{"formula": "WCo3Al2", "sg": "P4/mmm, #123", "case": "(1 0 1) surface plane, 5.3 Å film", "xc": "optB88-vdW", "density of states within about 0.2 eV of the Fermi level [states/eV per atom]": 0.926}
{"formula": "PdAg8", "sg": "I4/mmm, #139", "xc": "MVS", "density of states within about 0.2 eV of the Fermi level [states/eV per atom]": 0.242}
{"formula": "CrRh3", "sg": "P6_3/mmc, #194", "case": "(0001) surface plane, 4.2 Å film", "xc": "PBEsol", "density of states within about 0.2 eV of the Fermi level [states/eV per atom]": 1.586, "spin polarisation near the Fermi level [%]": 36.00, "largest spin moment on one atom [μB]": 2.103}
{"formula": "Ca3PtAl3Sn2", "sg": "P-62m, #189", "case": "(10-10) surface plane, 6.3 Å film", "xc": "LDA", "remark": "doubtful", "density of states within about 0.2 eV of the Fermi level [states/eV per atom]": 0.839}
{"formula": "VPt8", "sg": "I4/mmm, #139", "case": "(1 1 0) surface plane, 11.7 Å film", "xc": "WC", "density of states within about 0.2 eV of the Fermi level [states/eV per atom]": 1.091}
{"formula": "Ni4GeSi", "sg": "Pmn21", "case": "(100) surface, 3.7 Å film", "xc": "PBEsol", "density of states within about 0.2 eV of the Fermi level [states/eV per atom]": 0.981}
{"formula": "Sc5RhGa4", "sg": "P4/mmm", "case": "(110) surface, 7.0 Å film", "xc": "r²SCAN", "density of states within about 0.2 eV of the Fermi level [states/eV per atom]": 0.928}
{"formula": "MgAgF4", "sg": "P2_1/c, #14", "case": "(0 0 1) surface plane, 5.4 Å film", "xc": "TASK", "density of states within about 0.2 eV of the Fermi level [states/eV per atom]": 0.823}
{"formula": "zirconium monochloride (ZrCl)", "sg": "P-3m1, #164", "case": "two-dimensional (2D) nanosheet, 3 layers", "xc": "HSE06+D3(BJ)", "density of states within about 0.2 eV of the Fermi level [states/eV per atom]": 0.486}
{"formula": "Sc4IrBi2", "sg": "I4/mcm, #140", "case": "(1 0 1) surface plane, 12.3 Å film", "xc": "SOGGA", "density of states within about 0.2 eV of the Fermi level [states/eV per atom]": 0.696}
{"formula": "Ba2AuSe", "sg": "Pmmn", "xc": "HSEsol", "density of states within about 0.2 eV of the Fermi level [states/eV per atom]": 0.422}
{"formula": "Zr5TaZn4", "sg": "P4/mmm", "case": "(110) surface, 7.1 Å film", "xc": "BEEF-vdW", "density of states within about 0.2 eV of the Fermi level [states/eV per atom]": 1.180}
{"formula": "Y3PdCu2", "sg": "P4/mmm", "case": "(101) surface, 9.8 Å film", "xc": "r²SCAN+SOC", "density of states within about 0.2 eV of the Fermi level [states/eV per atom]": 0.871}
{"formula": "Mg3Ga2Al", "case": "(010) thin film, about 7 Å thick ({001} on the underlying tetragonal axes), with In for the outermost Mg", "xc": "r²SCAN", "remark": "doubtful", "density of states within about 0.2 eV of the Fermi level [states/eV per atom]": 0.398}
{"formula": "Rh2Ni3", "case": "(001) thin film, about 13 Å thick ({110} on the underlying cubic axes), with Cu for the outermost Ni", "xc": "r²SCAN", "density of states within about 0.2 eV of the Fermi level [states/eV per atom]": 1.023, "spin polarisation near the Fermi level [%]": -52.69, "largest spin moment on one atom [μB]": 0.937}
{"formula": "Ba3Al2GeSi", "sg": "Imm2, #44", "case": "(0 1 0) surface plane, 12.5 Å film", "xc": "LDA", "density of states within about 0.2 eV of the Fermi level [states/eV per atom]": 0.590}
{"formula": "ditungsten boride (W2B)", "sg": "I4/mcm, #140", "case": "(1 0 1) surface plane, 7.2 Å film", "xc": "r²SCAN", "density of states within about 0.2 eV of the Fermi level [states/eV per atom]": 0.510}
{"formula": "BaZnIn", "sg": "C2/m, #12", "xc": "PBEsol", "density of states within about 0.2 eV of the Fermi level [states/eV per atom]": 0.773, "shear modulus (Hill average) [GPa]": 16.65, "Young's modulus (Hill average) [GPa]": 42.45, "Poisson's ratio (Hill average)": 0.275, "longitudinal speed of sound in a polycrystal [km/s]": 2.904, "transverse speed of sound in a polycrystal [km/s]": 1.618}
{"formula": "IrRhCoCu", "sg": "P3m1, #156", "case": "(11-20) surface plane, 4.0 Å film", "xc": "r²SCAN", "density of states within about 0.2 eV of the Fermi level [states/eV per atom]": 0.949, "spin polarisation near the Fermi level [%]": -19.50, "largest spin moment on one atom [μB]": 2.304}
{"formula": "V2Ga", "case": "(110) film, about 11 Å thick, with Al for the outermost Ga", "xc": "PBEsol", "density of states within about 0.2 eV of the Fermi level [states/eV per atom]": 1.149, "spin polarisation near the Fermi level [%]": -7.35, "largest spin moment on one atom [μB]": 0.813}
{"formula": "Y4Ru2Ag", "sg": "R-3m, #166", "case": "(10-11) surface plane, 8.2 Å film", "xc": "PBEsol", "density of states within about 0.2 eV of the Fermi level [states/eV per atom]": 0.919}
{"formula": "TaMo3CN", "sg": "Imm2, #44", "case": "(1 0 0) surface plane, 6.4 Å film", "xc": "r²SCAN", "density of states within about 0.2 eV of the Fermi level [states/eV per atom]": 0.597}
{"formula": "MgTi2Mo", "sg": "P4/mmm", "xc": "LDA", "density of states within about 0.2 eV of the Fermi level [states/eV per atom]": 1.091, "mean Fermi velocity [10⁵ m/s]": 2.534}
{"formula": "Nb6VPd", "sg": "I4/mmm", "case": "(100) surface, 9.1 Å film", "xc": "r²SCAN", "density of states within about 0.2 eV of the Fermi level [states/eV per atom]": 1.032}